First-principles data

hybrid DFT (HSE06) run on MoNi₃ (Pmmn, #59), r2SCAN structure, axes a < c < b finished: ρλ along the a axis at constant λ = 26.4 ×10⁻¹⁶ Ω m², ρλ along the b axis at constant λ = 4.70 ×10⁻¹⁶ Ω m², ρλ along the c axis at constant λ = 27.0 ×10⁻¹⁶ Ω m², resistivity × mean free path (constant MFP, based on direction-averaged conductivity) = 10.4 ×10⁻¹⁶ Ω m²
DFT (r2SCAN) run on amorphous In-Ga-Zn-O (In:Ga:Zn = 1:3:2), O atom (bonded to 1 In and 2 Ga; 3.04 Å from the defect) at interstitial H (charge -1; as H on metal; nearest metals Zn at 1.6 Å, In at 2.1 Å, Ga at 2.4 Å, Ga at 3.1 Å and Ga at 3.2 Å) (remark: not checked against measurements; a learned potential made the glass; usually not the lowest form at this charge; includes a lasting rearrangement of the glass; without the cell's charged background, about 0.2 eV higher per unit of positive charge; with the core hole its sign may differ) finished: initial-state O 1s binding energy relative to the average for oxygen in the defect-free film = 0.17 eV, initial-state O 1s core-level shift (CLS) from the same atom's binding energy in the pristine structure = 0.16 eV
PBE0-D3(BJ) run on gaseous Lu(OEt)3 finished: Lu-O bond length (central atom to ligand) = 1.991 Å, intrinsic atomic orbital partial charge on the central lutetium = 1.37 e, atoms-in-molecules (AIM) charge of the central Lu atom = 2.22 e
transition-state theory on ωB97M-V//r²SCAN+rVV10 run on a-SiO₂ slab with 4.1 surface OH per nm², reaction [C4H9O3P]H* + Mo(NtBu)2(NMe2)2 → [C4H9O3P]Mo(NtBu)2(NMe2)* + HNMe2 (Mo(NtBu)2(NMe2)2 = bis(tert-butylimido)bis(dimethylamido)molybdenum) at a full inhibitor layer of butylphosphonic acid (bound by BuPO3H2 + OH* → PC4H10O3* + H2O; 3.4 per nm²), less one molecule per cell,, 1.45 nm² cell, gas at 10 Pa (remark: not checked against measurements; a chelated product may be lower; one patch of a glass that a learned potential made; the slab has a lower form; with estimated vibrations) finished: activation energy from the local Arrhenius slope for gaseous product desorption at 250 °C = 1.23 eV, log10(k_des/s⁻¹) of the gaseous product at 250 °C = 7.7
a mean-field microkinetic model on optB88-vdW//rev-vdW-DF2 (worse than guessing on published processes) run on thermal atomic layer deposition of iridium on the Ir(111) surface from Ir(Me-amd)(CO)₂ and SiH₄, doses: 10 Pa for 2 s then 100 Pa for 10 s, with 5 s purges, Me-amd: N,N'-dimethylacetamidinate (remark: this model missed its lab check; the model has no sink for the precursor's carbon, so any that stays limits growth; no growth of Ir, with solid Si favoured; that may be false, as this functional puts deposition too far uphill) finished: net Ir atom uptake per ALD cycle at 100 °C = 0.087 atoms/nm²
optB88-vdW//rev-vdW-DF2 run on CH₃N(CH₂)CHCN(CH₃)CH₃* dissociation to CH₃N(CH)CHCN(CH₃)CH₃* + H* at the (0001) surface of cobalt (remark: not checked against measurements) finished: energy change of the surface reaction, each species adsorbed on its own = -0.04 eV
DFT (r2SCAN) run on rock salt Al0.75Sc0.25N with Ca on 6.25% of the cation sites and compensating vacancies on 2.08% of the N sites, stress-free, one quasi-random Al33Sc12Ca3N47 cell (remark: the same calculation in r2SCAN+rVV10 missed its lab check) finished: energy relative to the wurtzite phase = 187.1 meV per formula unit
LAK on r²SCAN geometries run on selenium-doped InP (F-43m) with a dopant concentration of 6.1×10²⁰ atoms/cm³ (3.12% of the phosphorus replaced), periodic array of neutral dopants, at the undoped r2SCAN+rVV10 lattice, no spin-orbit coupling (remark: not checked against measurements; the sampled k-points may miss some valleys) finished: Fermi level position with respect to the conduction band edge (E_F − E_c) = 0.840 eV
HSE06 on r²SCAN geometries run on InGaZnO₄ in the amorphous phase, O atom (bonded to 1 In and 2 Ga; 3.39 Å from the defect) at an O vacancy holding two H (charge +2; as one H on metal and a hydroxyl; the missing O was bonded to 3 In and 1 Zn; nearest metals Zn at 1.7 Å, In at 2.2 Å, In at 2.3 Å, In at 2.5 Å and Zn at 3.0 Å) (remark: such values missed their lab check; a learned potential made the glass) finished: ¹⁷O quadrupolar coupling constant C_Q = 4.76 MHz
r²SCAN-D4//ωB97X-D3(BJ) run on gas-phase dissociative electron attachment e⁻ + MoCl2(NCMe) → MoCl(NCMe) + Cl⁻, NCMe: acetonitrile (remark: not checked against measurements; a ground state's spin is unsure) finished: thermodynamic threshold (T = 0 K) = 0.78 eV
RPBE-D3//r²SCAN+rVV10 run on Mo(CO)₆ on the rutile TiO₂ (110) surface, bare, coverage 0.87 per nm², intact (remark: not checked against measurements; depends on the slab's thickness) finished: binding energy to the surface (negative if bound) = -0.66 eV
LAK on r²SCAN geometries run on amorphous In-Ga-Zn-O (In:Ga:Zn = 2:2:1), In atom (bonded to 6 O; 2.63 Å from the defect) at interstitial H (charge -1; as a hydroxyl; nearest metals Ga at 2.6 Å, In at 2.6 Å, Ga at 2.6 Å, In at 2.7 Å and Ga at 3.1 Å) (remark: such values missed their lab check, which had only other elements; a learned potential made the glass; it may ionize in a larger cell; metals trap two of the electrons, and in HSE06 such forms are almost never as stable as charge +1) finished: quadrupole coupling constant C_Q of ¹¹⁵In = -212 MHz